Computed values

1. beta-brass (CuZn), (110) slab, 10.5 Å film: DFT (LDA) (remark: doubtful) DOS within ~0.2 eV of EF 0.270 states/eV per atom
2. Pt₃Se₂Te₄ (Cm, #8), (010) slab, 6.0 Å film: DFT-PBE DOS within ~0.2 eV of EF 0.483 states/eV per atom
3. 1T-TiSe₂, freestanding sheet, 2 layers: rSCAN DOS within ~0.2 eV of EF 0.242 states/eV per atom
4. PdPb2 (I4/mcm), (101) surface, 6.7 Å film: DFT (LDA) DOS within ~0.2 eV of EF 0.732 states/eV per atom